{"formula": "RbNbB2O6", "sg": "Pmn21", "xc": "HSE06 hybrid DFT", "calculated bandgap [eV]": 4.81}
{"formula": "sulvanite-type Cu3TaTe4", "xc": "strained cells' stresses (r²SCAN+rVV10)", "longitudinal (P-wave) modulus fed into AMSET [GPa]": 71}
{"formula": "In7GeIrO8", "sg": "F-43m", "xc": "r2SCAN meta-GGA", "clamped-ion permittivity ε∞ computed with the r2SCAN functional": 6.82}
{"formula": "ordered ZnSe0.8S0.2", "sg": "R3m", "xc": "r²SCAN+rVV10", "mean atomic volume [Å³ per atom]": 21.8}
{"formula": "Ca2AlTiO5", "sg": "Ima2", "xc": "r²SCAN, from the optical spectrum", "intraband plasma frequency [eV]": 2.02}
{"formula": "Rh4GeSb3", "sg": "Pm", "xc": "r2SCAN meta-GGA", "B0 [GPa]": 153}
{"formula": "NaZn2GaTe4", "sg": "I-42m", "xc": "strained cells' stresses (r²SCAN)", "longitudinal (P-wave) modulus fed into AMSET [GPa]": 57}
{"formula": "TaW5", "sg": "Cmmm", "xc": "r2SCAN meta-GGA", "⟨ε2^inter⟩ (λ = 800–2500 nm)": 31.9, "mean absorption cross section per unit volume of a small sphere in water at wavelengths from 700 to 1350 nm [μm² per μm³]": 4.4, "mean absorption cross section per unit volume of a small sphere in water at wavelengths from 400 to 700 nm [μm² per μm³]": 11.3}
{"formula": "HfTi2N3", "sg": "Immm", "xc": "r2SCAN meta-GGA", "r2SCAN square-wire resistivity ρ (w = 8 nm, T = 300 K) [micro-ohm cm]": 27.8}
{"formula": "Ca4In2N", "sg": "I41/amd", "xc": "r2SCAN meta-GGA", "enthalpy of formation [eV/atom]": -0.80}
{"formula": "columbite-type NiV2O6(111)", "sg": "Pbcn", "xc": "r²SCAN+U", "specific surface energy [J/m2]": 0.81}
{"formula": "LiCaSb", "sg": "Pnma", "xc": "r2SCAN meta-GGA", "ρ [g/cc]": 3.80, "ΔE vs. competing phases [meV per atom]": -85, "atomisation energy per atom [eV/atom]": 3.18}
{"formula": "PrCO", "sg": "C2/m", "xc": "HSE06 hybrid DFT", "remark": "4f levels left out", "calculated smallest valence-to-conduction band separation at the same k-point [eV]": 4.37}
{"formula": "Mg2InAsN4", "sg": "Pmn21", "xc": "DD-r²SCANH with spin-orbit coupling", "calculated bandgap [eV]": 3.59}
{"formula": "Si2Se", "sg": "Cmcm", "xc": "HSE06 hybrid DFT", "calculated bandgap [eV]": 0.50}
{"formula": "MgRuO4", "sg": "P2/c", "xc": "r2SCAN meta-GGA", "B0 [GPa]": 146}
{"formula": "AgGa2AsSe2", "sg": "I-4m2", "xc": "strained cells' stresses (r²SCAN+rVV10)", "longitudinal (P-wave) modulus fed into AMSET [GPa]": 95}
{"formula": "Ga2Ge2O7", "sg": "P21/c", "xc": "r2SCAN meta-GGA", "B0 [GPa]": 118}
{"formula": "Ba2Ca2Bi2S", "sg": "I4/mmm", "xc": "G0W0@r²SCAN, with spin-orbit coupling where it matters, at 300 K", "hole DOS effective mass (G0W0) [m_e]": 0.41}
{"formula": "orthorhombic GeS2", "sg": "Fdd2", "xc": "r²SCAN+rVV10", "static relative permittivity": 7.0}
{"formula": "CuGa3As2Te2(210)", "sg": "C2", "xc": "r2SCAN meta-GGA", "specific surface energy [J/m2]": 0.54}
{"formula": "BaPd2S3(101)", "sg": "P21/m", "xc": "r²SCAN+rVV10", "specific surface energy [J/m2]": 0.75}
{"formula": "Cd3BeTe4", "sg": "P-43m", "xc": "r²SCAN+rVV10", "max. principal κL (300 K, BTE, r2SCAN) [W/(m·K)]": 4.47}
{"formula": "AgCd2InS4", "sg": "Pmn21", "xc": "HSE06 hybrid DFT", "calculated bandgap [eV]": 1.89}
{"formula": "Sc7Pd2Te2", "sg": "Imm2", "xc": "revTPSS", "magnetic moment [μB per atom]": 0.00}
{"formula": "Cu2ZnSiSe2S2", "sg": "Pc", "case": "temperature: 600, bands: hse06, carriers: electrons, doping: 19", "xc": "strained cells' stresses (r²SCAN)", "longitudinal (P-wave) modulus fed into AMSET [GPa]": 124}
{"formula": "Y2MnFeO6", "sg": "P21/c", "xc": "r2SCAN meta-GGA", "ρ [g/cc]": 5.71, "ΔE vs. competing phases [meV per atom]": 14, "atomisation energy per atom [eV/atom]": 6.23}
{"formula": "ErAgTe2", "sg": "P-421m", "xc": "r²SCAN+rVV10", "lattice thermal conductivity along the a axis at 300 K from the Boltzmann transport equation with r2SCAN [W/(m·K)]": 1.26, "κL along b at 300 K (r2SCAN, phonon BTE) [W/(m·K)]": 1.26, "c-axis lattice thermal conductivity at 300 K from the Boltzmann transport equation with r2SCAN [W/(m·K)]": 1.20, "phonon MFP at 50% of cumulative κL at 300 K from the Boltzmann transport equation with r2SCAN [nm]": 32.6, "isotropic average of the lattice thermal conductivity tensor at 300 K without isotopic disorder (phonon Boltzmann equation, r2SCAN meta-GGA) [W/(m·K)]": 1.24, "r2SCAN BTE 4ph share of heat-carrying phonon scattering at T = 300 K [%]": 12.0}
{"formula": "InAsSe", "sg": "Pbam", "xc": "r²SCAN+rVV10", "G [GPa]": 14, "elastic modulus [GPa]": 35}
{"formula": "CaPo", "sg": "Fm-3m", "xc": "r²SCAN+rVV10", "ρ [g/cc]": 6.02, "ΔE vs. competing phases [meV per atom]": -429, "atomisation energy per atom [eV/atom]": 3.96, "experiment": "density 6.04 g/cm³ (halite type)"}
{"formula": "YGa2(11-22)", "sg": "P6/mmm", "xc": "r2SCAN meta-GGA", "electron work function [eV]": 4.02}
{"formula": "Sc5Ga2Sb(001)", "sg": "I4/mcm", "xc": "r²SCAN+rVV10", "electron work function [eV]": 3.91}